{"formula": "RuBr3", "sg": "P63/mcm", "case": "neutral Ru vacancy, under +1.2% of biaxial strain in the (0001) plane, 24-atom cell, Br-rich", "xc": "rev-vdW-DF2", "E_form [eV]": -0.93}
{"formula": "ZrSn2Se5S", "case": "two-dimensional crystal", "xc": "DFT-PBE", "theoretical band gap Eg [eV]": 0.39}
{"formula": "monoclinic Ag2As2S3Se3", "sg": "Cm, #8", "xc": "DFT (LDA)", "heat of formation [eV/atom]": -0.01}
{"formula": "NbNiSi", "sg": "F-43m", "case": "(110) surface, 7.9 Å film", "xc": "DFT-r2SCAN", "remark": "doubtful: it includes the strain energy of another functional's geometry", "specific surface energy [J/m2]": 1.88}